RPBE predicts that tin at the bismuth position (Sn_{Bi}) in Li₂NbBiO₆ in R3̄ (1 out of 4) (remark: doubtful: it includes the strain energy of another functional's geometry) has a substitution energy of -1.1 eV.
vdW-DF-cx gives aluminum at the zinc position (Al_{Zn}) (next to 4 S) in ordered ZnS₀.₈Se₀.₂ in I4̄ (1 out of 15) (remark: doubtful: it includes the strain energy of another functional's geometry) a substitution energy of 1.1 eV.
r2SCAN+D3(BJ) gives oxygen at the nitrogen position (O_{N}) (site 4 of 5) in Sc₂In₂GaN₅ in Cm (1 out of 15) a substitution energy of -1.6 eV.
MACE-MPA-0 (machine-learned potential) gives Br substituting for S in wurtzite CdS in P63mc (1 in 24) a substitution energy of -0.1 eV.